{"compound": "monoclinic ordered MgSi0.5Ge0.5N2", "space_group": "Pc, #7", "method": "HSE06", "remark": "doubtful: it includes the strain energy of another functional's geometry", "energy of mixing from MgSiN2 and MgGeN2 in the Pna21 structure [meV/atom]": 2.549}